First-principles data

| Formula | Space group | Theory | Result |
|---|---|---|---|
| orthorhombic Co6Ti2ZrGe3 | Immm, no. 71 | PET-OMat-S (machine-learned potential) | volume 13.0 Å³ per atom |
| orthorhombic Pb4SrSe5 | Immm, no. 71 | PBEsol | m_h* (harmonic average over directions) 0.177 mₑ; G_Hill 28.20 GPa; isotropic Young's modulus in the Voigt–Reuss–Hill (VRH) scheme 71.64 GPa; ν (Hill average) 0.270; aggregate compressional wave velocity V_P 3.439 km s⁻¹ |